Calculated properties

r²SCAN+rVV10 run on Mn₂Bi₃SbSeS₇ in P2₁/m finished: incompressibility = 40 GPa
r²SCAN run on Sr₄Li₄Sb₃As in Pm finished: incompressibility = 37 GPa
r²SCAN+rVV10 run on Sc₂SiTe in R3̄m finished: incompressibility = 74 GPa
r²SCAN+rVV10 run on AcAs in Fm3̄m finished: incompressibility = 66 GPa
r²SCAN run on V₂₄Sc₆C₂₅ in P4/m finished: incompressibility = 236 GPa
r²SCAN run on hafnium germanate (HfGeO₄) in I4₁/amd finished: incompressibility = 222 GPa; vs experimental value: HfGeO4 (I41/a): bulk modulus 242 GPa
r²SCAN run on Hf₄ScN₅ in I4/m finished: incompressibility = 270 GPa
r²SCAN+rVV10 run on Al₂MgSiN₄ in P2₁ finished: incompressibility = 201 GPa
r²SCAN run on wurtzite-derived zinc silicon nitride finished: incompressibility = 214 GPa
r²SCAN run on Na3Ge5SbO14 in P321 finished: incompressibility = 73 GPa
r²SCAN+rVV10 run on Ni₂Se₃ in Pbcn finished: incompressibility = 102 GPa
r²SCAN run on Zn₂Mn₆BN in Fm3̄m finished: incompressibility = 102 GPa
r²SCAN+U run on CuBO₂ in I4̄2d finished: incompressibility = 223 GPa
r²SCAN run on RhLuO₃ in R3̄ finished: incompressibility = 192 GPa
r²SCAN run on WSm₂C₂ in P4₂/mnm finished: incompressibility = 148 GPa
r²SCAN run on ZnLaSi in P6̄m2 finished: incompressibility = 81 GPa
r²SCAN run on B2 RuHf finished: incompressibility = 209 GPa
r²SCAN run on Co₇Mn₃Si₂ in Immm finished: incompressibility = 215 GPa
r²SCAN run on Ta₃Hf₂Ba₄CsO₁₆ in P4/mmm finished: incompressibility = 108 GPa
r²SCAN run on molybdenum trioxide (MoO₃) in P2₁3 finished: incompressibility = 26 GPa
r²SCAN+rVV10 run on Be₂MgN₂ in P3̄m1 finished: incompressibility = 200 GPa
r²SCAN run on Nb2Si in Fddd finished: incompressibility = 201 GPa
r²SCAN run on CdCa₂O₃ in Fddd finished: incompressibility = 126 GPa
r²SCAN run on TlNi₄Ho in F4̄3m finished: incompressibility = 149 GPa
r²SCAN run on Au₃Ca₈Si₁₂ in Cmmm finished: incompressibility = 70 GPa
r²SCAN run on LaReIrSi2 in I-4m2 finished: incompressibility = 136 GPa
r²SCAN+rVV10 run on AlGa₂InO₆ in Pna2₁ finished: incompressibility = 187 GPa
r²SCAN run on HfGa₂Se₄ in R3m finished: incompressibility = 24 GPa
r²SCAN run on Co6InSnC2 in Fm-3m finished: incompressibility = 203 GPa
r²SCAN run on ZnPtIr₂Ti₂ in C2/m finished: incompressibility = 233 GPa
r²SCAN run on Hf₁₀C₆As₅ in P6̄m2 finished: incompressibility = 180 GPa
r²SCAN run on AlZn₂O₃F in P4₁ finished: incompressibility = 159 GPa